Calculated properties

With PBEsol + Landauer transport, we obtain for Sn at the Σ5 (310)[001] symmetric tilt boundary in body-centred cubic W (dopant on W site, 3.15 dopant atoms/nm²) (remark: the same calculation in r2SCAN missed its lab check on pure metals' clean boundaries; may not be converged) a specific resistance added to the clean boundary's of 0.59 fΩ m², a specific resistance of 1.61 fΩ m², a mean electron reflection probability of 60.6 % and a Landauer conductance per area of 0.3754 ×10¹⁵ S/m².

Calculations on Ru at the Σ3 (112)[1-10] symmetric tilt grain boundary in fcc Ir (substituting for Ir, 1.38 solute atoms per nm²) with PBEsol+SOC + Landauer transport (remark: the same calculation in r2SCAN missed its lab check on pure metals' clean boundaries; the solute hardly binds there; the solute's site lies off the boundary plane; may not be converged) yield a specific resistance added to the clean boundary's of 0.017 fΩ m², a specific resistance of 0.618 fΩ m², a mean electron reflection probability of 54.0 % and a Landauer conductance per area of 0.8738 ×10¹⁵ S/m².

Calculations on substitutional Zn on the Cu sublattice at the (211) twin boundary of θ-CuAl$_2$ (solute coverage 1.36 atoms/nm²) with r²SCAN + Landauer transport (remark: this method missed its lab check on pure metals' clean boundaries; may include another fault beside the boundary; may not be converged) yield a specific resistance added to the clean boundary's of 0.007 fΩ m², a specific resistance of 0.921 fΩ m², a mean electron reflection probability of 46.7 % and a Landauer conductance per area of 0.5069 ×10¹⁵ S/m².

Calculations on the P-doped Σ13 (431)[-111] symmetric tilt GB in fcc Cu (dopant on Cu site, 3.07 dopant atoms/nm²) with LAK + Landauer transport (remark: the same calculation in r2SCAN missed its lab check on pure metals' clean boundaries; may not be converged) yield a specific resistance added to the clean boundary's of 0.329 fΩ m², a specific resistance of 0.475 fΩ m², a mean electron reflection probability of 35.4 % and a Landauer conductance per area of 0.7448 ×10¹⁵ S/m².

With PBEsol + Landauer transport, we obtain for Ti at the Σ = 9 (114)[1-10] symmetric tilt grain boundary in fcc Rh (dopant on Rh site, 0.82 dopant atoms/nm²) (remark: the same calculation in r2SCAN missed its lab check on pure metals' clean boundaries; may not be converged) a specific resistance added to the clean boundary's of 0.042 fΩ m², a specific resistance of 0.461 fΩ m², a mean electron reflection probability of 52.1 % and a Landauer conductance per area of 1.129 ×10¹⁵ S/m².

Calculations on Mo at the Al site of the Σ3 (112) symmetric tilt grain boundary about [1-10] in L1₂ Al$_3$Sc (solute coverage 0.61 atoms/nm²) with r²SCAN + Landauer transport (remark: this method missed its lab check on pure metals' clean boundaries; may not be converged) yield a specific resistance added to the clean boundary's of -0.030 fΩ m², a specific resistance of 1.74 fΩ m², a mean electron reflection probability of 49.5 % and a Landauer conductance per area of 0.2839 ×10¹⁵ S/m².

Calculations on Ag at the (20-21)[1-210] symmetric tilt grain boundary in hcp Ru (dopant on Ru site, 4.18 dopant atoms/nm²) with LAK + Landauer transport (remark: the same calculation in r2SCAN missed its lab check on pure metals' clean boundaries; may not be converged) yield a specific resistance added to the clean boundary's of 0.244 fΩ m², a specific resistance of 0.710 fΩ m², a mean electron reflection probability of 51.7 % and a Landauer conductance per area of 0.7271 ×10¹⁵ S/m².

With LAK + Landauer transport, we obtain for the CsCl-type NiAl Σ3 (111)[1-10] symmetric tilt boundary with Mo replacing Al (solute coverage 7.04 atoms/nm²) (remark: the same calculation in r2SCAN missed its lab check on pure metals' clean boundaries; may not be converged) a specific resistance added to the clean boundary's of 0.837 fΩ m², a specific resistance of 1.55 fΩ m², a mean electron reflection probability of 62.6 % and a Landauer conductance per area of 0.4027 ×10¹⁵ S/m².

Calculations on the Σ3 (112)[1-10] symmetric tilt grain boundary in fluorite CoSi$_2$ with Ti at the Co site (solute coverage 2.89 atoms/nm²) with r²SCAN + Landauer transport (remark: this method missed its lab check on pure metals' clean boundaries; may not be converged) yield a specific resistance added to the clean boundary's of 0.23 fΩ m², a specific resistance of 1.93 fΩ m², a mean electron reflection probability of 61.1 % and a Landauer conductance per area of 0.3160 ×10¹⁵ S/m².

With PBEsol + Landauer transport, we obtain for substitutional Mg (Ni site) at the (011) twin boundary of NiSi in the MnP structure (solute coverage 1.51 atoms/nm²) (remark: the same calculation in r2SCAN missed its lab check on pure metals' clean boundaries; may not be converged) a specific resistance added to the clean boundary's of -0.070 fΩ m², a specific resistance of 1.71 fΩ m², a mean electron reflection probability of 49.4 % and a Landauer conductance per area of 0.2886 ×10¹⁵ S/m².

With LAK + Landauer transport, we obtain for the Ti_Al defect at the Σ9 (221)[1-10] symmetric tilt GB in CsCl-type RuAl (solute coverage 1.25 atoms/nm²) (remark: the same calculation in r2SCAN missed its lab check on pure metals' clean boundaries; the solute hardly binds there; the solute's site lies off the boundary plane; may not be converged) a specific resistance added to the clean boundary's of 0.076 fΩ m², a specific resistance of 0.976 fΩ m², a mean electron reflection probability of 57.3 % and a Landauer conductance per area of 0.5873 ×10¹⁵ S/m².